Simulation summary

compound	case	functional	surface energy [J/m2]
L12 GaPt3	(111) slab	r2SCAN meta-GGA	1.61